Calculated properties

| crystal | space group | case | method | remark | result |
|---|---|---|---|---|---|
| Ag3PS4 | Pmn21 | - | DFT-PBEsol | - | formation enthalpy -0.20 eV/atom |
| Bi2InSbTe6 | Cm | sheet, 2 layers | r2SCAN+D3(BJ) | doubtful | E_vac − E_CBM 4.48 eV |
| ordered Ge₀.₉Si₀.₁ | R3m, rhombohedral | As_Si, 1 in 4 | DFT-PBEsol | - | calculated gap between the highest occupied and lowest unoccupied levels 0.000 eV |
| Li₂GaAlO₄ | C2/m, monoclinic | (010) facet, 5.7 Å film | HSE06@PBE | - | E_vac − E_CBM 2.69 eV |
| Bi₂Sb₂Se₃S₃ | Cm, monoclinic | - | PBE+D3(BJ) | - | calculated E_g 0.33 eV |
| W₃GeSi₅ | Fmm2, orthorhombic | (010) facet, 6.9 Å film | r2SCAN+rVV10 | doubtful: it includes the strain energy of another functional's geometry | surface energy per unit area 2.74 J m⁻² |
| P-Cu₂WS₄ | - | two-dimensional structure, 4 layers | PBE+D3(BJ) | - | ionisation energy 5.67 eV |
| Ru₃Ga | P6₃/mmc, hexagonal | - | MACE-MPA-0 (machine-learned potential) | - | lowest q = 0 optical phonon frequency ν_opt (minus sign if imaginary) 52.22 cm⁻¹ |
| LaPd2Sb2 | P4/nmm | - | WC | - | electronic DOS in a window of about ±0.4 eV centered on the Fermi energy 0.403 states/eV per atom |
| AgCu₃Cl₂Br₂ | Pm, monoclinic | - | DFT-PBEsol | - | lattice constant a 6.487 Å; cell length b 3.889 Å; cell length c 6.883 Å; lattice parameter β (conventional cell) 90.72 ° |
| SnGeSb₄Te₈ | P2/m, monoclinic | two-dimensional structure, 1 layer | rev-vdW-DF2 | - | cleavage energy E_cl 0.32 J m⁻² |
| KRbNiO₂ | Cmcm, orthorhombic | - | DFT-r2SCAN | - | net magnetic moment μ 0.40 μ_B/atom |